Computed values

Crystal, Symmetry, Case, Method, Remark, Result
VW4C3, "I4/mcm, no. 140", -, r2SCAN, -, volume 11.4 Å3/atom
Li6AsBi, "P-6m2, no. 187", -, r2SCAN, -, volume 18.7 Å3/atom
Mn2RhSe4, "C2/m, no. 12", moments aligned ↑↑↓, r²SCAN+SOC, doubtful, energy relative to the ferromagnetically initialized state -45.47 meV per Mn atom
Ta2NbReSe8, "Pmm2, no. 25", -, r²SCAN-L, -, density of states N(E) averaged over approximately EF ± 0.4 eV 0.388 states/eV per atom
Mg2HfIn, "P4/mmm, no. 123", -, RPA@r²SCAN, -, formation enthalpy -0.09 eV atom⁻¹
Li3SbO4, "C2/m, no. 12", -, PBEsol, -, formation enthalpy -1.93 eV atom⁻¹
HfZr6In, "Amm2, no. 38", uniaxial strain ∥ [001]: +0.8%, PBEsol, -, density of states N(E) averaged over approximately EF ± 0.4 eV 1.224 states/eV per atom; E_strain 0.494 meV/atom; σ_uniaxial (tensile > 0) 0.765 GPa
Nb2ZrSe6, C2/m, -, r²SCAN+D3(BJ), -, density of states N(E) averaged over approximately EF ± 0.2 eV 0.534 states/eV per atom
CrMn2I6, "C2/m, no. 12", -, BEEF-vdW, -, magnetization M 1.56 μB per atom
Zr2HgAl, "I4/mmm, no. 139", -, BEEF-vdW, -, formation enthalpy -0.21 eV atom⁻¹
CuGaClBr3, "P1, no. 1", -, PBEsol+D3, doubtful, orientationally averaged effective hole mass (harmonic average) 2.078 m₀
TaCoPtAl5, "Pmm2, no. 25", constrained to the TaCoNiAl5 lattice, r2SCAN, -, bulk modulus 189 GPa